First-principles data

Q: What does an independent-particle absorption spectrum (r2SCAN, shifted to HSE06's gap) give for α-LiAlO₂?
A: The electronic contribution to the relative permittivity at the independent-particle level is 2.80, the independent-particle birefringence Δn in the long-wavelength limit is 0.020, the n(0) (IPA) is 1.67, the birefringence at 589 nm (if below the direct band gap) is 0.020, the sub-direct-gap refractive index n(589 nm) is 1.68 and the polarization-dependent absorption edge shift is 0.03 eV.
Experimentally, LiAlO2 (orthorhombic, Pna21) has a refractive index of 1.615 (at 589 nm, greatest principal value).

Q: What does r2SCAN with independent particles and HSE06's gap give for SrHgTi₂O₆ (#137)?
A: The electronic contribution to the relative permittivity at the independent-particle level is 5.86, the V-number is 13.5, the polarization-dependent absorption edge shift is 0.42 eV, the theoretical maximum solar cell efficiency for a film 500 nm thick is 2.6 % and the linear absorption coefficient at a wavelength of 589 nm is 0.00 per μm.

Task: estimate the r2SCAN with independent particles and HSE06's gap result for Ag3VO4 (R3c) (gap: HSE06, wavelength: 589, thickness: 500).
Answer: electronic contribution to the relative permittivity at the independent-particle level 5.33

Q: What does PBE with independent particles and HSE06's gap give for AlSF (#187) (gap: HSE06, wavelength: 589, thickness: 500)?
A: The electronic contribution to the relative permittivity at the independent-particle level is 3.59.

Q: What does r2SCAN with independent particles and HSE06's gap give for LiSr₂NCl₂ (#164)?
A: The electronic contribution to the relative permittivity at the independent-particle level is 3.78, the V-number is 15.1, the polarization-dependent absorption edge shift is 0.06 eV, the theoretical maximum solar cell efficiency for a film 500 nm thick is 2.6 % and the linear absorption coefficient at a wavelength of 589 nm is 0.00 per μm.

Q: What does r2SCAN+rVV10 with independent particles and HSE06's gap give for Sr₂CuSbBr₂ (#160)?
A: The electronic contribution to the relative permittivity at the independent-particle level is 5.94, the polarization-dependent absorption edge shift is 0.98 eV, the theoretical maximum solar cell efficiency for a film 500 nm thick is 13.7 % and the linear absorption coefficient at a wavelength of 589 nm is 5.72 per μm.

Q: What does r2SCAN with independent particles and HSE06's gap give for Cs₂SnF₆ (#164)?
A: The electronic contribution to the relative permittivity at the independent-particle level is 2.22, the V-number is 88.0, the polarization-dependent absorption edge shift is 0.15 eV and the linear absorption coefficient at a wavelength of 589 nm is 0.00 per μm.

Task: estimate the r2SCAN with independent particles and HSE06's gap result for Sn2Ta2O7 (Cc).
Answer: electronic contribution to the relative permittivity at the independent-particle level 5.70, polarization-dependent absorption edge shift 0.03 eV, theoretical maximum solar cell efficiency for a film 500 nm thick 10.3 % and linear absorption coefficient at a wavelength of 589 nm 0.00 per μm

Q: What does r2SCAN with independent particles and HSE06's gap give for SrZnO₂ (#62)?
A: The electronic contribution to the relative permittivity at the independent-particle level is 3.60, the V-number is 30.8, the polarization-dependent absorption edge shift is 0.27 eV and the linear absorption coefficient at a wavelength of 589 nm is 0.00 per μm.

Q: What does r2SCAN+rVV10 with independent particles and G0W0's gap give for SnSi (F-43m)?
A: The electronic contribution to the relative permittivity at the independent-particle level is 13.55, the polarization-dependent absorption edge shift is 0.00 eV, the theoretical maximum solar cell efficiency for a film 500 nm thick is 22.7 % and the linear absorption coefficient at a wavelength of 1064 nm is 0.00 per μm.

Q: What does r2SCAN+rVV10 with independent particles and HSE06's gap give for NbI5Cl6 (P-1)?
A: The electronic contribution to the relative permittivity at the independent-particle level is 6.11, the polarization-dependent absorption edge shift is 0.18 eV, the theoretical maximum solar cell efficiency for a film 500 nm thick is 20.6 % and the linear absorption coefficient at a wavelength of 589 nm is 5.05 per μm.

Q: What does r2SCAN+rVV10 with independent particles and HSE06's gap give for Na₂Te₃ (#71)?
A: The electronic contribution to the relative permittivity at the independent-particle level is 14.05, the polarization-dependent absorption edge shift is 0.84 eV, the theoretical maximum solar cell efficiency for a film 500 nm thick is 5.5 % and the linear absorption coefficient at a wavelength of 589 nm is 70.03 per μm.

Q: What does r2SCAN with independent particles and HSE06's gap give for Zn₄Al₄Mo₃O₁₆ (#186)?
A: The electronic contribution to the relative permittivity at the independent-particle level is 4.97, the V-number is 13.0, the polarization-dependent absorption edge shift is 0.05 eV and the theoretical maximum solar cell efficiency for a film 500 nm thick is 3.2 %.

Task: estimate the r2SCAN+rVV10 with independent particles and r2SCAN+rVV10's gap result for defect chalcopyrite CdIn₂Te₄ (#82).
Answer: electronic contribution to the relative permittivity at the independent-particle level 9.03 and polarization-dependent absorption edge shift 0.14 eV

Task: estimate the r2SCAN+rVV10 with independent particles and HSE06's gap result for Rb₂ZnO₂ (#139).
Answer: electronic contribution to the relative permittivity at the independent-particle level 2.89, V-number 25.8, polarization-dependent absorption edge shift 0.03 eV and linear absorption coefficient at a wavelength of 589 nm 0.00 per μm

Q: What does r2SCAN+rVV10 with independent particles and HSE06's gap give for RbZnSb (P63/mmc)?
A: The electronic contribution to the relative permittivity at the independent-particle level is 8.74, the polarization-dependent absorption edge shift is 1.20 eV, the theoretical maximum solar cell efficiency for a film 500 nm thick is 32.1 % and the linear absorption coefficient at a wavelength of 589 nm is 9.93 per μm.

Task: estimate the an independent-particle absorption spectrum (r2SCAN+rVV10, shifted to HSE06's gap) result for RbSn2F5 (Cm).
Answer: electronic contribution to the relative permittivity at the independent-particle level 3.60, polarization-dependent absorption edge shift 0.01 eV and calculated optical absorption edge minus bandgap 0.52 eV

Task: estimate the r2SCAN+D4 with independent particles and HSE06's gap result for NbOBr2 (C2) (gap: HSE06, wavelength: 435, thickness: 500).
Answer: electronic contribution to the relative permittivity at the independent-particle level 5.49

Task: estimate the r2SCAN with independent particles and HSE06's gap result for γ′-GaSe (R-3m) (gap: HSE06, wavelength: 589, thickness: 500).
Answer: electronic contribution to the relative permittivity at the independent-particle level 7.35
As measured, GaSe (phase not stated) has an electronic permittivity of 7 (single crystal, optical dielectric constant).

Task: estimate the r2SCAN with independent particles and HSE06's gap result for CsLuCdSe3 (Cmcm).
Answer: electronic contribution to the relative permittivity at the independent-particle level 5.28, V-number 12.1, polarization-dependent absorption edge shift 0.18 eV, theoretical maximum solar cell efficiency for a film 500 nm thick 3.1 % and linear absorption coefficient at a wavelength of 589 nm 0.00 per μm

Q: What does r2SCAN+rVV10 with independent particles and r2SCAN+rVV10's gap give for antiperovskite K₃OBr?
A: The electronic contribution to the relative permittivity at the independent-particle level is 2.90 and the polarization-dependent absorption edge shift is 0.00 eV.

Task: estimate the r2SCAN+rVV10 with independent particles and HSE06's gap result for Sr₃YSbTe₃ (#123).
Answer: electronic contribution to the relative permittivity at the independent-particle level 8.22, polarization-dependent absorption edge shift 1.48 eV, theoretical maximum solar cell efficiency for a film 500 nm thick 22.5 % and linear absorption coefficient at a wavelength of 589 nm 7.32 per μm

Task: estimate the r2SCAN with independent particles and HSE06's gap result for AgMgF₅ (#11).
Answer: electronic contribution to the relative permittivity at the independent-particle level 2.73, V-number 13.4, polarization-dependent absorption edge shift 0.16 eV and linear absorption coefficient at a wavelength of 589 nm 0.00 per μm

Q: What does an independent-particle absorption spectrum (r2SCAN+rVV10, shifted to HSE06's gap) give for YCuSe₂ (#156)?
A: The electronic contribution to the relative permittivity at the independent-particle level is 7.87, the independent-particle birefringence Δn in the long-wavelength limit is 0.007, the n(0) (IPA) is 2.80, the polarization-dependent absorption edge shift is 0.19 eV and the calculated optical absorption edge minus bandgap is 0.59 eV.

Task: estimate the r2SCAN+rVV10 with independent particles and HSE06's gap result for Rb₂RhCl₄F (#123).
Answer: electronic contribution to the relative permittivity at the independent-particle level 3.02, polarization-dependent absorption edge shift 0.23 eV, theoretical maximum solar cell efficiency for a film 500 nm thick 4.1 % and linear absorption coefficient at a wavelength of 589 nm 0.00 per μm

Task: estimate the r2SCAN with independent particles and G0W0's gap result for Ba2TiSnO6 (Fm-3m).
Answer: electronic contribution to the relative permittivity at the independent-particle level 4.31, V-number 32.0, polarization-dependent absorption edge shift 0.00 eV and linear absorption coefficient at a wavelength of 230 nm 35.29 per μm

Q: What does r2SCAN+rVV10 with independent particles and HSE06's gap give for NaTaN₂ (#166)?
A: The electronic contribution to the relative permittivity at the independent-particle level is 7.39, the polarization-dependent absorption edge shift is 0.27 eV, the theoretical maximum solar cell efficiency for a film 500 nm thick is 3.9 % and the linear absorption coefficient at a wavelength of 589 nm is 0.00 per μm.

Q: What does r2SCAN with independent particles and HSE06's gap give for Sb₄O₅Br₂ (#14)?
A: The electronic contribution to the relative permittivity at the independent-particle level is 4.84, the V-number is 14.7, the polarization-dependent absorption edge shift is 0.14 eV and the linear absorption coefficient at a wavelength of 589 nm is 0.00 per μm.

Task: estimate the r2SCAN+rVV10 with independent particles and HSE06's gap result for Cs₃TaSe₄ (#62).
Answer: electronic contribution to the relative permittivity at the independent-particle level 4.35, V-number 10.6, polarization-dependent absorption edge shift 0.04 eV and linear absorption coefficient at a wavelength of 589 nm 0.00 per μm

Q: What does r2SCAN+rVV10 with independent particles and r2SCAN+rVV10's gap give for NaNbSe₂ (#194)?
A: The electronic contribution to the relative permittivity at the independent-particle level is 12.23 and the polarization-dependent absorption edge shift is 0.32 eV.

Task: estimate the r2SCAN+rVV10 with independent particles and G0W0's gap result for NaReP₂ (#194).
Answer: electronic contribution to the relative permittivity at the independent-particle level 13.17, polarization-dependent absorption edge shift 0.54 eV, theoretical maximum solar cell efficiency for a film 500 nm thick 29.5 % and linear absorption coefficient at a wavelength of 1064 nm 0.00 per μm

Task: estimate the r2SCAN+rVV10 with independent particles and HSE06's gap result for CsNbO₂F₂ (#123) (gap: HSE06, wavelength: 589, thickness: 500).
Answer: electronic contribution to the relative permittivity at the independent-particle level 3.63